DFT results

- bare (110) face of NiAl, surface Ni atom (bonded to 6 Al and 4 Ni, and to C and S of the adsorbate; 0.1 Å below the adsorbate-free surface's top heavy atom) beside intact adsorbed COS, adsorption density 1.08 nm⁻²: r2SCAN+rVV10 (remark: at best metastable, as a reacted form is lower) smallest bond length d(Ni–Al) 2.42 Å, longest Ni–Al bond length 2.71 Å, length of the shortest nickel–nickel bond 2.80 Å, Ni-Ni bond length (max) 2.88 Å, Ni–C bond length to the adsorbate 2.30 Å, Ni–S bond length to the adsorbate 2.36 Å